Computed values

Formula & Space group & Case & Functional & Work function [eV] & experimental value \\
\hline
tetragonal CeCr$_{2}$Si$_{2}$C & #123 & (100)-oriented surface, outermost layer CrSi$_{2}$, subsurface CeCrC & r2SCAN & 5.06 & - \\
monoclinic Ba$_{3}$Cu$_{2}$Ag$_{4}$ & #12 & (100)-oriented surface, outermost layer a half-occupied layer of Ba, subsurface Ag & r2SCAN & 2.67 & - \\
Fe2MnGa & P4/mmm & (100) surface, ending in FeGa over FeMn & r2SCAN & 4.45 & - \\
tetragonal Y$_{5}$Sb$_{4}$S & #87 & (001)-oriented surface, outermost layer Y$_{5}$Sb$_{4}$S, subsurface Y$_{5}$Sb$_{4}$S & r²SCAN+rVV10 & 3.64 & - \\
C15 TmAl$_{2}$ & - & (110)-oriented surface, outermost layer Al, subsurface TmAl & r2SCAN & 4.39 & - \\
tetragonal Cu$_{2}$ZnGeSe$_{4}$ (copper zinc germanium selenide) & #82 & (110)-oriented surface, outermost layer CuGeSe$_{2}$, subsurface CuZnSe$_{2}$ & r2SCAN & 5.13 & - \\
tetragonal Eu$_{5}$Pb$_{3}$ & #140 & (211)-oriented surface, outermost layer Eu, subsurface Eu and Eu & r2SCAN & 2.70 & - \\
tetragonal CrH$_{2}$ (chromium dihydride) & #139 & (101)-oriented surface, outermost layer H, subsurface Cr & r2SCAN & 4.32 & - \\
LaPdGa & Pnma & (101) surface, ending in La over Pd, La and Ga & r2SCAN & 2.59 & - \\
Mn3Sn2 & Pnma & (100) surface, ending in Sn over MnSn & r2SCAN & 4.49 & - \\
tetragonal SrPd$_{2}$Bi$_{2}$ & #129 & (001)-oriented surface, outermost layer a half-occupied layer of Sr, subsurface Pd & r²SCAN+rVV10 & 2.71 & - \\
orthorhombic ordered Ta$_{0.2}$Nb$_{0.8}$C & #71 & (011)-oriented surface, outermost layer Nb, subsurface C, Nb, C, Nb, C and Nb & r2SCAN & 3.46 & - \\
antiperovskite Yb$_{3}$SnO & - & (110)-oriented surface, outermost layer a half-occupied layer of YbSnO, subsurface 2 Yb & r2SCAN & 3.47 & - \\
Ag (silver) & - & (110)-oriented surface, outermost layer Ag, subsurface Ag & r2SCAN & 4.04 & work function = 4.52 eV (single crystal, (110) face, photoelectric) \\
monoclinic Nb$_{6}$O & #12 & (110)-oriented surface, outermost layer Nb, subsurface Nb and Nb & r2SCAN & 3.80 & - \\
hexagonal SrIn$_{3}$ & #194 & (10$\bar{1}$0)-oriented surface, outermost layer 2 In, subsurface In & r2SCAN & 3.93 & - \\
skutterudite LaPt$_{4}$Ge$_{12}$ & - & (110)-oriented surface, outermost layer a half-occupied layer of Ge, subsurface 2 Ge & r2SCAN & 4.55 & - \\
hexagonal Sc$_{2}$Al & #194 & (0001)-oriented surface, outermost layer ScAl, subsurface Sc & r2SCAN & 3.77 & - \\
hexagonal ScCo$_{6}$Ge$_{6}$ & #189 & (10$\bar{1}$1)-oriented surface, outermost layer a half-occupied layer of Sc, subsurface Ge & r2SCAN & 4.10 & - \\
V2CP MAX phase & P63/mmc & (10-11) surface, ending in P over V and C & r2SCAN & 4.76 & - \\
Ti2V3C4 & C2/m & (001) surface, ending in Ti over C & r2SCAN & 3.07 & - \\
Sc2RuIn & P4/mmm & (101) surface, ending in Sc over Ru & r2SCAN & 3.18 & - \\
β-Mn$_{3}$Al$_{9}$Si & - & (0001)-oriented surface, outermost layer Si, subsurface 3 Al & r2SCAN & 4.49 & - \\
orthorhombic NpPt & #63 & (010)-oriented surface, outermost layer Np, subsurface Pt & r2SCAN & 2.78 & - \\
rhombohedral ordered Mg$_{0.25}$Zn$_{0.75}$ & #166 & (10$\bar{1}$1)-oriented surface, outermost layer a half-occupied layer of Mg, subsurface Zn & r2SCAN & 4.02 & - \\
tetragonal MoCr$_{2}$MnAl$_{2}$ & #99 & (101)-oriented surface, outermost layer MoCr, subsurface 2 Al & r2SCAN & 3.67 & - \\
α-YbPdSn & - & (0001)-oriented surface, outermost layer Yb$_{3}$Pd, subsurface Pd$_{2}$Sn$_{3}$ & r2SCAN & 2.99 & - \\
DyCoIn5 & P4/mmm & (100) surface, ending in 3 In over DyCoIn2 & r2SCAN & 4.41 & - \\
cubic ordered W$_{0.25}$Mo$_{0.75}$ & #225 & (100)-oriented surface, outermost layer 2 Mo, subsurface WMo & r2SCAN & 3.79 & - \\
orthorhombic TlFe$_{2}$S$_{2}$ & #63 & (011)-oriented surface, outermost layer S, subsurface S and Tl$_{2}$Fe$_{4}$ & r2SCAN & 4.12 & - \\
monoclinic ordered La$_{3}$IrTe$_{0.5}$Se$_{1.5}$ & #12 & (001)-oriented surface, outermost layer La, subsurface Se & r²SCAN+rVV10 & 2.86 & - \\
hexagonal ordered Hf$_{0.5}$Zr$_{0.5}$AuGa & #187 & (0001)-oriented surface, outermost layer a half-occupied layer of Zr, subsurface Ga & r2SCAN & 3.03 & - \\